{"compound": "Sn_Se in free-standing monolayer 1T-PtSe₂", "method": "r²SCAN+rVV10", "remark": "a lower bound, as the guest's own compounds aren't counted; not checked against measurements", "zero-charge defect formation energy, platinum-rich growth conditions, α phase of tin as reference [eV]": 0.99, "zero-charge defect formation energy, selenium-rich growth conditions, α phase of tin as reference [eV]": 1.52}
{"compound": "breaking of the Si-N bond by OH⁻(aq) in SiN_x modeled as the cluster SiF₃-N(SiH₃)₂", "system": "associative attack at 1 molar etchant, with 3 more water molecules included explicitly", "method": "r²SCAN-D4/SMD//B3LYP-D4", "remark": "this method missed its lab check; ωB97M-V's Si-N barriers are far below those from measured etch rates", "Gibbs energy of activation at 25 °C taken as the largest increase from the reactants or any preceding minimum [kJ/mol]": 71.2, "log10 k (Eyring, per bond, k in s⁻¹, 25 °C, 1 M etchant)": 0.3}
{"compound": "Al", "space_group": "Fm-3m", "system": "Fe on Al's site at the 1/2⟨110⟩ edge dislocation, Burgers vector 1/2⟨110⟩, line along ⟨112⟩, glide plane (111), one defect per 9.8 Å of line", "method": "DFT-PBEsol", "remark": "the same calculation in r2SCAN missed its lab check", "dislocation binding energy E_b (E_b > 0 means attraction) [eV]": 0.35}
{"compound": "chlorine-passivated silicon (001) surface with 2×1 periodicity", "system": "reaction GeH4(g) + Cl* → GeH3* + HCl(g) (exchange with a surface group; the two bonds swap partners) at a surface Ge atom next to Ge, A = 2.36 nm² per surface cell", "method": "ωB97M-V//r²SCAN+rVV10", "remark": "not checked against measurements", "ΔE_ads before reaction (negative if bound) [eV]": -0.16, "ΔE_rxn from the separated reactants to the separated products [eV]": 0.00, "ΔE_rxn from the separated reactants to the adsorbed products, prior to desorption [eV]": 0.09}